Computed values

KBrCl3 (space group P1)
functional: r2SCAN + SOC
bandgap (r2SCAN, SOC included): 2.56 eV

FeMg14CuO16 (space group #47)
functional: HSE06 hybrid DFT
maximum absolute site-projected moment within Fe spheres: 3.67 μB
maximum absolute site-projected moment within Cu spheres: 0.48 μB
maximum absolute site-projected moment within O spheres: 0.13 μB

CaSr2P4 (space group #43)
functional: r2SCAN+rVV10
electron band mass: 0.56 m_e

Al(NO3)(SeO4)·7H2O (space group #2)
functional: r2SCAN+rVV10
mean Bader charge on nitrogen atoms: 0.90 e
mean Bader charge on hydrogen atoms: 0.66 e
mean Bader charge on aluminum atoms: 2.62 e
mean Bader charge on selenium atoms: 2.97 e
mean Bader charge on oxygen atoms: -1.12 e

Rh4Cr (space group #139)
functional: r2SCAN meta-GGA
net spin moment: 0.0 μB per atom

SnSr2SbS5 (space group #36)
functional: HSE06 hybrid DFT
calculated band gap with SOC: 0.00 eV

GaNi2Ba (space group #194)
functional: r2SCAN meta-GGA
plasma energy ħω_p: 3.72 eV
√⟨v_F²⟩: 4.41 ×10⁵ m/s
ρλ: 17.4 ×10⁻¹⁶ Ω m²
lowest plasma frequency ωp: 1.61 eV
Drude plasma energy (maximum over directions): 4.41 eV
resistivity scaling figure of merit ρλ for the best axis: 12.7 ×10⁻¹⁶ Ω m²

Al8ScCa3 (space group #156)
functional: r2SCAN meta-GGA
mean atomic volume: 20 Å³/atom

Gd2AuAl6Si4 (space group R-3m)
functional: r2SCAN meta-GGA
shear modulus of elasticity: 50.8 GPa
Young modulus: 128 GPa
transverse contraction ratio: 0.26
calculated density: 5.07 g/cm³
bulk modulus: 88.4 GPa
Ranganathan–Ostoja-Starzewski anisotropy index: 0.32

YRbP2O7 (space group #14)
functional: r2SCAN meta-GGA
electron band mass: 0.55 m_e

La3GeS6 (space group Cmc21)
functional: r2SCAN+rVV10
net spin moment: 0.0 μB per atom

BiY3O7 (space group #2)
functional: r2SCAN meta-GGA
electron band mass: 0.87 m_e

Zn3Au2Sr2 (space group #12)
functional: r2SCAN meta-GGA
mean Bader charge on strontium atoms: 1.34 e
mean Bader charge on gold atoms: -1.26 e
mean Bader charge on zinc atoms: -0.06 e

Gd4BCl5 (space group #12)
functional: r2SCAN+rVV10
mean atomic volume: 25 Å³/atom

GaInAu2Ca (space group #129)
functional: r2SCAN meta-GGA
nearest-neighbour bond length d(Au–Ga): 2.59 Å
nearest-neighbour bond length d(Au–In): 2.67 Å
nearest-neighbour bond length d(Ca–Au): 3.39 Å

Zn3Pt7 (space group #12)
functional: r2SCAN meta-GGA
CIE 1976 lightness: 83
a* coordinate in CIELAB color space: 0.00
colour coordinate b*: 1
chroma (C*ab): 1

Sr4PdPt3 (space group Pmm2)
functional: r2SCAN meta-GGA
volume-specific absorption cross-section σ_abs/V of a small sphere in H₂O (400–700 nm): 16 μm²/μm³
volume-specific absorption cross-section σ_abs/V of a small sphere in H₂O (700–1350 nm): 6.3 μm²/μm³

RuInCa2O6 (space group #12)
functional: r2SCAN meta-GGA
effective electron mass at 6° to the a* axis: 1.2 m_e
electron mass parallel to the b-axis: 1.8 m_e
conduction-band effective mass at 6° from the c axis: 1.9 m_e

LiNaRb2Te2 (space group #72)
functional: r2SCAN+rVV10
average Bader volume of Rb: 31.7 Å3
average Bader volume of Na: 10.3 Å3
average Bader volume of Li: 4.3 Å3
average Bader volume of Te: 63.0 Å3

Zr8C3As2N3 (space group #164)
functional: r2SCAN meta-GGA
ε′(633 nm): -6.6
imaginary part of the relative permittivity at 633 nm: 16

Cu2Gd2O2TeSe (space group #99)
functional: r2SCAN meta-GGA
m* of holes parallel to the (001) plane: 0.44 m_e
hole effective mass along c: 2.7 m_e

Ta3Ru2Rh (space group P4/mmm)
functional: r2SCAN meta-GGA
average Bader volume of Ta: 13.7 Å3
average Bader volume of Ru: 17.6 Å3
average Bader volume of Rh: 18.4 Å3

UPr3O6Cl3 (space group #176)
functional: r2SCAN meta-GGA
remark: 4f levels left out
energy above the hull (EAH): 0.0 meV atom⁻¹
calculated density: 6.60 g/cm³

Rh4Hf3As4 (space group #6)
functional: r2SCAN meta-GGA
ρλ along the worst axis: 35.3 ×10⁻¹⁶ Ω m²